{"formula": "step in which adsorbed CH3 and adsorbed O react to give adsorbed CH2 and adsorbed OH on Mo(111)", "xc": "harmonic transition-state theory on RPBE//rev-vdW-DF2", "log10 k_fwd (s⁻¹ per site, unit coverages) at 200 °C": 3.5, "log10 k_fwd (s⁻¹ per site, unit coverages) at 300 °C": 5.1, "log10 k_fwd (s⁻¹ per site, unit coverages) at 400 °C": 6.2, "log10 of the site-normalized backward rate constant in s⁻¹ at unit coverages, 300 °C": 7.7}
{"formula": "CH3CH2CH2CH3(ads) → CH3CH2CH2CH2(ads) + H(ads) on the Ir(211) surface", "xc": "harmonic transition-state theory on r²SCAN+rVV10//rev-vdW-DF2", "remark": "the same calculation in rev-vdW-DF2 missed its lab check on barriers", "log10 of the forward rate coefficient in s⁻¹ at 200 °C": 10.4, "log10 of the forward rate coefficient in s⁻¹ at 300 °C": 10.7, "log10 of the forward rate coefficient in s⁻¹ at 400 °C": 11.0, "log10 of the site-normalized backward rate constant in s⁻¹ at unit coverages, 300 °C": 3.5, "log10 of the fraction of gas-phase collisions with the surface that lead to reaction at 300 °C": 0.0}
{"formula": "the reaction CH2NH2* → CH2NH* + H* on Ru(0001)", "xc": "harmonic transition-state theory on optB88-vdW//rev-vdW-DF2", "remark": "the same calculation in rev-vdW-DF2 missed its lab check on barriers", "log10 of the forward rate coefficient in s⁻¹ at 200 °C": 2.9, "log10 of the forward rate coefficient in s⁻¹ at 300 °C": 4.7, "log10 of the forward rate coefficient in s⁻¹ at 400 °C": 6.0, "log10 of the site-normalized backward rate constant in s⁻¹ at unit coverages, 300 °C": 1.6}
{"formula": "reaction Ir(C2H4)2(Cp)* → Ir(C2H4)2* + (Cp)* on Al/Ir-terminated IrAl(110)", "xc": "harmonic transition-state theory on optB88-vdW//rev-vdW-DF2", "remark": "the same calculation in rev-vdW-DF2 missed its lab check on barriers; the path may rise further; a lower path, on which other bonds change too, may exist; only an estimate, as no saddle converged", "log10 of the forward rate coefficient in s⁻¹ at 200 °C": -3.9, "log10 of the forward rate coefficient in s⁻¹ at 300 °C": -1.2, "log10 of the forward rate coefficient in s⁻¹ at 400 °C": 0.7, "log10 of the site-normalized backward rate constant in s⁻¹ at unit coverages, 300 °C": -17.6, "log10 of the fraction of gas-phase collisions with the surface that lead to reaction at 300 °C": -12.8}
{"formula": "reaction Ni(CO)4* → Ni(CO)3* + CO* on Ni/Si-terminated NiSi(111) precovered with 2.6 H per nm²", "case": "cell cross-section 1.16 nm^2", "xc": "harmonic transition-state theory on r²SCAN+rVV10//rev-vdW-DF2", "remark": "the same calculation in rev-vdW-DF2 missed its lab check on clean surfaces' barriers; an adsorbed state may be short-lived; only an estimate, as no saddle converged; may be too fast, as any rise to the separated fragments isn't counted", "log10 of the forward rate coefficient in s⁻¹ at 200 °C": 11.9, "log10 of the forward rate coefficient in s⁻¹ at 300 °C": 12.0, "log10 of the forward rate coefficient in s⁻¹ at 400 °C": 12.0}
{"formula": "SiHCH3* → SiCH3* + H* on the Si-terminated tetragonal WSi2(112) surface", "xc": "harmonic transition-state theory on r²SCAN+rVV10//rev-vdW-DF2", "remark": "the same calculation in rev-vdW-DF2 missed its lab check on barriers; the barrier may be too low, as DFT didn't follow the whole path", "log10 of the forward rate coefficient in s⁻¹ at 200 °C": 7.2, "log10 of the forward rate coefficient in s⁻¹ at 300 °C": 8.2, "log10 of the forward rate coefficient in s⁻¹ at 400 °C": 8.9, "log10 of the site-normalized backward rate constant in s⁻¹ at unit coverages, 300 °C": 5.6}
{"formula": "reaction Ru(acac)2* → Ru(CH3C(O)CC(CH3)O)(acac)* + H* on Al-terminated RuAl(100)", "case": "acac: acetylacetonate", "xc": "harmonic transition-state theory on RPBE//rev-vdW-DF2", "remark": "the barrier may be too low, as DFT didn't follow the whole path", "log10 of the forward rate coefficient in s⁻¹ at 200 °C": -5.5, "log10 of the forward rate coefficient in s⁻¹ at 300 °C": -2.2, "log10 of the forward rate coefficient in s⁻¹ at 400 °C": 0.2, "log10 of the site-normalized backward rate constant in s⁻¹ at unit coverages, 300 °C": -4.7}
{"formula": "SiH3SiH2SiH2* → SiH3SiH2* + SiH2* on TiSi(210) (Si-term., b < c < a)", "xc": "harmonic transition-state theory on RPBE//rev-vdW-DF2", "remark": "an adsorbate has partly split", "log10 of the forward rate coefficient in s⁻¹ at 200 °C": 5.4, "log10 of the forward rate coefficient in s⁻¹ at 300 °C": 6.9, "log10 of the forward rate coefficient in s⁻¹ at 400 °C": 7.9}
{"formula": "dissociation of adsorbed CH3CCCCH3 into adsorbed CH3CCCCH2 and H on the Co/Si-terminated CoSi2(110) surface", "xc": "harmonic transition-state theory on RPBE//rev-vdW-DF2", "log10 of the forward rate coefficient in s⁻¹ at 200 °C": 3.1, "log10 of the forward rate coefficient in s⁻¹ at 300 °C": 4.6, "log10 of the forward rate coefficient in s⁻¹ at 400 °C": 5.7, "log10 of the site-normalized backward rate constant in s⁻¹ at unit coverages, 300 °C": 7.3}
{"formula": "reaction MoHCp2* → MoH(Cp)* + (Cp)* on Si-terminated hexagonal MoSi2(10-11)", "xc": "harmonic transition-state theory on optB88-vdW//rev-vdW-DF2", "remark": "the same calculation in rev-vdW-DF2 missed its lab check on barriers; the surface itself rearranges; a stray imaginary mode, so a lower structure may lie near; no saddle was found on the path", "log10 of the forward rate coefficient in s⁻¹ at 200 °C": 13.0, "log10 of the forward rate coefficient in s⁻¹ at 300 °C": 13.1, "log10 of the forward rate coefficient in s⁻¹ at 400 °C": 13.1}
{"formula": "reaction HCl* → Cl* + H* on Mo/N-terminated β-Mo2N(001)", "xc": "harmonic transition-state theory on r²SCAN+rVV10//rev-vdW-DF2", "remark": "the same calculation in rev-vdW-DF2 missed its lab check on barriers", "log10 of the forward rate coefficient in s⁻¹ at 200 °C": 12.0, "log10 of the forward rate coefficient in s⁻¹ at 300 °C": 11.9, "log10 of the forward rate coefficient in s⁻¹ at 400 °C": 11.9, "log10 of the site-normalized backward rate constant in s⁻¹ at unit coverages, 300 °C": -5.8, "log10 of the fraction of gas-phase collisions with the surface that lead to reaction at 300 °C": 0.0}
{"formula": "the reaction CH3N* → CH2N* + H* on Hf/N-terminated HfN(100)", "xc": "harmonic transition-state theory on optB88-vdW//rev-vdW-DF2", "remark": "the same calculation in rev-vdW-DF2 missed its lab check on barriers; the program warned about an electronic state", "log10 of the forward rate coefficient in s⁻¹ at 200 °C": 8.4, "log10 of the forward rate coefficient in s⁻¹ at 300 °C": 9.1, "log10 of the forward rate coefficient in s⁻¹ at 400 °C": 9.5, "log10 of the site-normalized backward rate constant in s⁻¹ at unit coverages, 300 °C": 7.7}